formula  case  method  remark  result
gaseous Al(N(CH3)2)Br2  -  PBE0-D3(BJ)  -  dipole moment 2.14 D; HOMO energy -6.85 eV; computed HOMO-LUMO gap 5.82 eV; zero-point energy 223.7 kJ/mol; standard entropy at 298 K 399 J/(mol K)
the gas-phase reaction Rh(MeCp)(cod) → Rh(MeCp) + cod  cod: 1,5-cyclooctadiene  CCSD(T)//PBE0-D3(BJ)  not checked against measurements  bond dissociation enthalpy at 298 K 393.5 kJ/mol
bond scission of adsorbed MoO(C6H6) that gives Mo(C6H6)* and O* on molybdenum (321)  -  harmonic transition-state theory on optB88-vdW//rev-vdW-DF2  the same calculation in rev-vdW-DF2 missed its lab check on barriers; only an estimate, as no saddle converged  log10 of the forward rate constant in s⁻¹ (200 °C) 5.5; log10 of the forward rate constant in s⁻¹ (300 °C) 6.8; log10 of the forward rate constant in s⁻¹ (400 °C) 7.7; log10 of the backward rate constant in s⁻¹ (300 °C, per site at unit coverages) 8.7
freestanding (001)-oriented Hf0.5Zr0.5O2 thin film 12 cation layers thick, cut from the ferroelectric orthorhombic Pca2_1 phase  polar axis c, Hf and Zr in alternate planes, with 1 × (OH⁻ added on the positive face and H⁺ added on the negative face) per 26 Å² cell  r2SCAN+rVV10  not checked against measurements; sensitive to the arrangement of H; the k-mesh can miss a band edge  electron affinity (from the bulk band edge, polarization's positive face) 2.45 eV; electron affinity (from the bulk band edge, polarization's negative face) 1.83 eV
C2H4 on Al/Sc-terminated Al3Sc(111)  -  rev-vdW-DF2  this method missed its lab check on binding energies  harmonic free energy of adsorption at 10 Pa (200 °C) 0.22 eV; harmonic free energy of adsorption at 10 Pa (300 °C) 0.47 eV; harmonic free energy of adsorption at 10 Pa (400 °C) 0.72 eV
bare (111)-oriented platinum surface  Cl atom (bonded to 3 Pt of the surface) of reacted SiMe3Cl (split into C3H9Si (on Pt) and Cl (on Pt)), coverage 0.94 per nm²  r2SCAN ΔSCF on r2SCAN+rVV10 geometries  its lab check passed, but had no case like this; other products may be lower  core-level Cl 2p3/2 binding energy (from the Fermi level, calibrated to one measured line) 198.43 eV
MoO2Cl2 adsorbed on the bare (111) facet of Ir  coverage 0.98 per nm², intact  rev-vdW-DF2  the same calculation in r2SCAN+rVV10 missed its lab check; partly dissociated, with a bond stretched by over 18%; at best metastable, as a reacted form is lower in r2SCAN+rVV10  adsorption energy (negative if bound) -1.89 eV
molecularly adsorbed H(acac) on Cu(111)  Hacac: acetylacetone (enol)  optB88-vdW//rev-vdW-DF2  the same calculation in rev-vdW-DF2 missed its lab check on binding energies  harmonic free energy of adsorption at 10 Pa (200 °C) 0.50 eV; harmonic free energy of adsorption at 10 Pa (300 °C) 0.74 eV; harmonic free energy of adsorption at 10 Pa (400 °C) 0.98 eV